Computed values

We ran optB88-vdW//r²SCAN+rVV10 on an inhibitor layer of p-toluidine (bound by toluidine + OH* → C7H8N* + H2O) on amorphous SiO2 with 4.1 OH/nm² (1.45 nm² of surface per supercell) (remark: r2SCAN+rVV10 missed its lab check on layers' densities and losses; one patch of a glass that a learned potential made; the slab has a lower form; this layer may not form) and found that its reaction energy per additional molecule on increasing the coverage from 0 to 0.7 nm⁻² is -0.11 eV, its reaction energy per additional molecule on increasing the coverage from 0.7 to 1.4 nm⁻² is -0.07 eV, its reaction energy per additional molecule on increasing the coverage from 1.4 to 2.1 nm⁻² is -0.04 eV and its reaction energy per additional molecule on increasing the coverage from 2.1 to 2.8 nm⁻² is 0.04 eV. We ran RPBE + transition-state theory with r²SCAN vibrations on the Ni vacancy on Ni/Si-terminated fluorite NiSi2(331) (ideal cut, lowest-energy termination) (remark: the same calculation in r2SCAN missed its lab check on pure metals' adatoms; its lowest form is Si vacancy plus Si on Ni's site; a lower path may exist; this ideal face wouldn't be stable in equilibrium) and found that its log10 of the single-defect diffusivity in the [-110] direction in cm² s⁻¹ at 300 °C is -13.0. When an H atom (neighbours In at 1.78 Å (which has 4 O), Zn at 1.89 Å (3 O); nearest O at 2.44 and 2.50 Å) at an O vacancy holding one H (charge 0; as H on metal; the missing O was bonded to 2 In, 1 Ga and 1 Zn; nearest metals In at 1.9 Å, Zn at 2.0 Å, Ga at 2.6 Å, In at 2.6 Å and Zn at 3.0 Å) in amorphous oxide with a metal composition of In:Ga:Zn = 1:3:6 is calculated with LAK on r²SCAN geometries (remark: a learned potential made the glass; this form is never the stable one in HSE06), the s-channel spin population in the atom's projector augmented-wave sphere is 0.004 electrons. We ran HSE06 ΔSCF on r²SCAN+rVV10 geometries on an O atom (in CH3O3S; bonded to S, and to 2 La of the surface; accepting an H bond from O) of the adsorbed product of the step OH* + MeSO3H → O3SMe* + H2O on hydroxylated hexagonal La2O3(0001) surface at a coverage of 10.0 OH nm⁻² (θ = 0.83 nm⁻²) (remark: its lab check passed, but had no case like this; one of several forms of this termination; the surface is metastable, as it has a lower form; the substrate's O line converged slowly; the product may have lower forms; a little less sure, as it converged slowly) and found that its O 1s chemical shift referenced to the substrate's own O 1s line is 4.13 eV. We ran r²SCAN+rVV10 on the initially clean (100) surface of cubic TaN after 2.6 N per nm² were each replaced by 3 F (periodic surface cell, 0.77 nm² in area) (remark: from a provisional projection; r2SCAN+rVV10's magnetism here may be an artefact; the starting surface has a lower form) and found that its mean ICOHP per F–Ta bond, added F with 2 Ta neighbours is -3.44 eV and its mean F-Ta bond order (ICOBI) for added F bonded to 2 Ta is 0.37. When nitrogen atoms randomly occupying carbon lattice sites in TiC (titanium carbide) (Fm-3m) (defect-to-lattice-site ratio 12.0:100, corresponding to 24% of the carbon positions) is calculated with GGA-PBEsol, the density is 5.13 g/cm³ and the (V − V_perfect)/V_perfect at equal number of lattice sites (uncertainty ≥ 0.5 pp) is -1.5 %. We ran ωB97X-V on the product complex of the gas-phase ligand exchange MoO2(acac)2 + AlH3 → MoH(O)2(acac) + AlH2(acac) (singlet; acac: acetylacetonate) and found that its r_Mo–O (bond cleaved in the reaction) is 3.83 Å, its molybdenum-oxygen bond order from Mayer analysis for the bond that the reaction breaks is 0.00, its r_Al–H (bond cleaved in the reaction) is 3.15 Å, its aluminum-hydrogen bond order from Mayer analysis for the bond that the reaction breaks is 0.00, its d(Mo–H) for the bond formed by the reaction is 1.69 Å and its Mayer bond order of the Mo–H bond formed in the reaction is 0.95. We ran B3LYP-D4/C-PCM on the intermediate in the aqueous cleavage of the Si-N bond of Si(OH)3-NHSiF3 (a cluster model of silicon nitride) by water (3 further explicit waters, in pure water, associative path; at this point: adduct) and found that its length of the Si–N bond to the leaving group is 1.853 Å. We ran HSE06 ΔSCF on r²SCAN+rVV10 geometries on a Hf atom (in H7HfIN3Si; bonded to 3 N, and to 4 N of the surface) of the adsorbed product of the step Hf-N-H* + SiH2I2 → Hf-N-SiH2I* + HI (earlier: HfCl4 binds at N-H and loses Cl as HCl, then NH3 replaces the grafted group's Cl with NH2, releasing HCl (three times)) on β-Si3N4 (0001) with surface densities of 6.0 nm⁻² for NH2 and 6.0 nm⁻² for NH (θ = 0.67 nm⁻²) (remark: its lab check passed, but had no case like this; its calibration, in a metal, may not carry over; the product may have lower forms; less sure for a transition metal in a compound) and found that its binding energy E_b of the hafnium 4f7/2 level with respect to the vacuum level of the surface without adsorbates (calibrated to one measured line) is 19.31 eV. We ran HSE06 on r²SCAN+rVV10 geometries on polar orthorhombic (Pca21) Hf0.5Zr0.5O2 with Y on 6.25% of the cation sites and compensating vacancies on 1.56% of the O sites ((111) film at -3% biaxial strain, one quasi-random Hf15Zr15Y2O63 cell, uniform polarization reversal with oxygen crossing the cation planes, through Pbcm) (remark: not checked against measurements) and found that its energy barrier for polarization reversal is 154.1 meV per formula unit. We ran r²SCAN on an O atom (bonded to 4 Zn; 2.84 Å from the defect) at an O vacancy holding two H (charge 0; as two H on metals; the missing O was bonded to 1 In and 3 Zn; nearest metals Zn at 1.9 Å, Zn at 2.1 Å, Zn at 2.2 Å, In at 2.3 Å and Zn at 3.0 Å) in amorphous indium-zinc oxide (1:3 In:Zn) (remark: such values missed their lab check; a learned potential made the glass) and found that its NQCC C_Q for ¹⁷O is 2.26 MHz and its asymmetry parameter η of the electric field gradient tensor is 0.41. When P_N in ordered In0.125Al0.875N (Cm) (ordered alloy, Wyckoff position 2a, coordinated by 4 Al at an average distance of 1.94 Å) is calculated with r²SCAN with HSE06 band edges (remark: a charge may not be stable; the host's gap may be too narrow), the (2+/+) level relative to the valence band maximum is 0.36 eV and the (2+/+) level's depth below the conduction band minimum is 4.17 eV.